Computed values

Calculations on the step in which adsorbed TiI4 and adsorbed AlCl3 react to give adsorbed AlCl3I and adsorbed TiI3 on Al-terminated Al3Ti(110) with harmonic transition-state theory on r²SCAN+rVV10//rev-vdW-DF2 (remark: the same calculation in rev-vdW-DF2 missed its lab check on barriers; may include the slab's own magnetism; the program warned about an electronic state; only an estimate, as no saddle converged) yield a log10 of the site-normalized forward rate constant in s⁻¹ at unit coverages, 200 °C of -4.3, a log10 of the site-normalized forward rate constant in s⁻¹ at unit coverages, 300 °C of -1.3, a log10 of the site-normalized forward rate constant in s⁻¹ at unit coverages, 400 °C of 0.9 and a common logarithm of the rate constant of the back reaction in s⁻¹ per site, at 300 °C and unit coverages of 5.6.